Calculated properties

Q: What does r²SCAN give for Cd on In's site next to O on P's site in zinc-blende InP (F-43m) (charge 0) (remark: HSE06 may give another structure)?
A: The q$_{Bader}$(In) averaged over 3 atoms 2.9 Å from the defect center is 0.99 e, the q$_{Bader}$(P) averaged over 3 atoms 3.3 Å from the defect center is -0.82 e, the q$_{Bader}$(P) averaged over 5 atoms 4.2 Å from the defect center is -0.83 e, the q$_{Bader}$(In) averaged over 2 atoms 4.4 Å from the defect center is 0.82 e and the q$_{Bader}$(P) averaged over 3 atoms 5.1 Å from the defect center is -0.83 e.

Q: What does r²SCAN give for a Zn atom (bonded to 4 O; to 3 O without the defect; 3.94 Å from the defect) at two interstitial H from a split H2 (charge 0; as one H on metal and a hydroxyl; the metals nearest to either H are Zn at 1.7 Å, Zn at 1.7 Å, Zn at 2.3 Å, Zn at 2.4 Å and Zn at 2.6 Å) in amorphous InZnO_x (In/Zn = 1/5) (remark: not checked against measurements; a learned potential made the glass; with the core hole its sign may differ)?
A: The initial-state zinc 1s core-electron binding energy minus its mean value in the film without defects is 0.02 eV and the Zn 1s binding energy shift without final-state effects, relative to the same atom in the absence of the defect is -0.87 eV.

Q: What does HSE06 ΔSCF on r2SCAN geometries give for an In atom (neighbours O at 2.06, 2.15, 2.20 and 2.25 Å; H at 1.77 Å; nearest metal Zn at 3.03 Å; 1.77 Å from the defect) at an O vacancy with one H 2.6 Å away (charge -1; as H on metal; the missing O was bonded to 2 In and 2 Zn; the metals nearest to the vacant site are Zn at 1.6 Å, In at 1.9 Å, In at 2.1 Å, Zn at 2.5 Å and Zn at 3.5 Å) in amorphous 2:1:1 indium-gallium-zinc oxide (remark: not checked against measurements; a learned potential made the glass; metals trap two of the electrons, and in HSE06 such forms are almost never as stable as charge +1; without the cell's charged background, about 0.2 eV higher per unit of positive charge)?
A: The In 3d core-level binding energy shift relative to the In average in the defect-free film is -0.07 eV.

Task: estimate the HSE06 result for C on O's site next to Sc on Zr's site in monoclinic ZrO2 (P21/c) (charge 0, spin 1/2, on the O site with 3 Zr at a mean 2.09 Å, about C1 symmetry, nucleus: Sc with 6 O at 2.07 to 2.26 Å and 1 C at 2.30 Å, part of the defect, 2.3 Å from the atom with the most spin) (remark: this charge is never the stable one).
Answer: ∫(ρ↑ − ρ↓) dV over the atom's Voronoi cell 0.049 electrons, l = 0 projected spin population in the atom's PAW sphere 0.001 electrons, p contribution to the site's PAW-sphere spin magnetisation 0.007 electrons and d-orbital spin population in the atom's PAW sphere 0.042 electrons

Task: estimate the harmonic transition-state theory on r2SCAN+rVV10//rev-vdW-DF2 result for MoO$_2$F$_2$(ads) → MoOF$_2$(ads) + O(ads) on Mo(110) at a NH precoverage of 10.7 nm⁻² (slab cell with a surface area of 1.12 nm²) (remark: the same calculation in rev-vdW-DF2 missed its lab check on clean surfaces' barriers; the layer rearranges into a higher form than its reference, and a lower one may exist; the barrier may be too high, as the path starts above the reactants' lowest state; the saddle has no imaginary mode on a rigid slab; the saddle is mainly another motion than the bond's breaking; may be too fast, as any rise to the separated fragments isn't counted).
Answer: log10 of the rate constant of the forward reaction in s⁻¹ at 200 °C 3.9, log10 of the rate constant of the forward reaction in s⁻¹ at 300 °C 5.4 and log10 of the rate constant of the forward reaction in s⁻¹ at 400 °C 6.5

Q: What does HSE06 give for O interstitial near the SiO$_2$/Si$_3$N$_4$ interface (in a-SiO$_2$, 5.8 Å from interface 1, nearest neighbours 1 O + 1 Si (q = 0) and 2 Si (q = -2)) (remark: one site in one model; shallow levels aren't counted; the defect moves or rebonds away from this site; its depth differs with its charge)?
A: The stable charge state at the a-Si$_3$N$_4$ VBM is 0.00 e and the most stable charge state when E$_F$ lies at the CBM of a-Si$_3$N$_4$ is -2 e.

Q: What does r2SCAN molecular dynamics give for one impact of a neutral 75 eV Ar atom on fluorinated ($\bar{1}$11) surface of monoclinic HfO$_2$ with 18.3 fluorine atoms per square nanometer (incident normally, aim point 0.1 Å from the uppermost atom, F, path passing F 1.8 Å above the top at 0.08 Å and Hf at the top at 0.69 Å, slab at 0 K, depth is distance below the host's highest atom, negative above it) (remark: one trajectory, not a mean)?
A: The slab KE at t = 0.7 fs is 0.00 eV, the slab KE at t = 4.1 fs is 0.00 eV, the slab KE at t = 7.5 fs is 0.03 eV, the slab KE at t = 11.1 fs is 1.79 eV, the slab KE at t = 14.6 fs is 15.09 eV and the slab KE at t = 16.5 fs is 22.74 eV.

Task: estimate the HSE06 result for interstitial H (charge 0; as H on metal; nearest metals Zn at 1.8 Å, Zn at 1.8 Å, Zn at 1.8 Å, In at 2.9 Å and Zn at 3.3 Å) in amorphous 5:1:6 indium-gallium-zinc oxide (remark: not checked against measurements; a learned potential made the glass; the structure isn't a minimum in HSE06).
Answer: −U/2 with U = E(q+1) + E(q−1) − 2E(q), positive if this form is never stable, counting only the hydride at -1 2.28 eV

Q: What does HSE06 ΔSCF on r2SCAN geometries give for a Ga atom (neighbours O at 1.80, 1.92 and 1.92 Å; H at 1.55 Å; nearest metal Ga at 2.85 Å; 1.55 Å from the defect) at an O vacancy holding one H (charge -1; as H on metal; the missing O was bonded to 2 In and 1 Ga; nearest metals In at 1.9 Å, In at 1.9 Å, Ga at 1.9 Å, In at 3.3 Å and Ga at 3.5 Å) in amorphous InGaO_x (In/Ga = 1/2) (remark: not checked against measurements; a learned potential made the glass; metals trap two of the electrons, and in HSE06 such forms are almost never as stable as charge +1; without the cell's charged background, about 0.2 eV higher per unit of positive charge)?
A: The Ga 2p core-level binding energy shift relative to the Ga average in the defect-free film is -0.05 eV.

Q: What does RPBE//r2SCAN+rVV10 give for the ligand transfer F* + HI → I* + HF, which hands I to a top Si atom (originally bonded to 3 O and 1 F) on non-crystalline SiO$_2$ with 4.1 F atoms per square nanometre (1.45 nm² slab cell) (remark: r2SCAN+rVV10 missed its lab check on barriers; one patch of a glass that a learned potential made; the surface is metastable, as it has a lower form)?
A: The activation energy from the adsorbed state is 1.57 eV, the ΔE$_{TS}$ (relative to the separated reactants) is 2.00 eV, the barrier for the reverse step, starting from the adsorbed products is 1.25 eV and the effective barrier including desorption, defined as the largest rise from any state to a later state is 2.00 eV.

Task: estimate the r2SCAN+rVV10 result for a two-layer WSSe stack with atomic planes Se, W, S, S, W, Se from bottom to top, under interlayer sliding from AbA BcB into AbA CaC stacking (vertical pressure P$_z$ = 4 GPa, site labels in bottom-up order, uppercase anions) (remark: not checked against measurements).
Answer: τ$_{max}$ for interlayer sliding 1094 MPa, second-order 2D elastic constant C$_{11}$ of a single sheet 145.4 N/m and second-order 2D elastic constant C$_{12}$ of a single sheet 30.0 N/m

Task: estimate the r2SCAN on HSE06 geometries result for Fe$_{\mathrm{Si}}$ in zinc-blende Si$_{0.5}$Ge$_{0.5}$ (F$\bar{4}$3m) (an ordered alloy, charge -2, spin 2, about Td symmetry, nucleus: Si with 4 Ge at 2.38 to 2.40 Å, 3.94 Å from the atom with the most spin, mean of 12 alike).
Answer: ∫(ρ↑ − ρ↓) dV over the atom's Voronoi cell 0.029 electrons

Q: What does r²SCAN give for one F atom captured by the Zr monovacancy in ZrB$_2$ (P6/mmm) (fluorine with 1 B in its first coordination shell)?
A: The smallest ħω of the three localized F modes in a rigid host lattice is 43 meV, the energy quantum of the second-highest of the three localised fluorine vibrations with the host held fixed is 48 meV and the energy of the highest of the three local vibrational modes of F in a frozen host lattice is 48 meV.

Q: What does RPBE//rev-vdW-DF2 give for Ru(cymene)(tmm) adsorbed on Ru(0001) precovered with 7.5 NH per nm² (1.59 nm² cell, cymene: p-cymene, tmm: trimethylenemethane) (remark: the same calculation in rev-vdW-DF2 missed its lab check on clean surfaces; the layer has a lower arrangement that the search missed; it binds differently on the clean surface)?
A: The ΔE$_{ads}$ relative to the clean surface (positive = weaker adsorption) is -0.60 eV.

Q: What does r2SCAN+rVV10//rev-vdW-DF2 give for NH$_3$* → NH$_2$* + H* on EtCp-precovered Rh(111) (1.9 EtCp/nm²) (slab cell with a surface area of 1.57 nm²) (remark: not checked against measurements; the slab's lower magnetic state isn't used)?
A: The surface reaction energy ΔE, each adsorbate in its own cell is -0.08 eV.

Task: estimate the ωB97X-D3(BJ) result for the metathesis reaction SiH$_2$Br$_2$ + AlH$_3$ → SiH$_3$Br + AlH$_2$Br in the gas phase.
Answer: S(TS) − S(separated reactants) at 298 K and 1 bar on the singlet spin surface -145.5 J/(mol K) and ZPE(TS) − ΣZPE(isolated reactants) for the singlet path 11.1 kJ mol⁻¹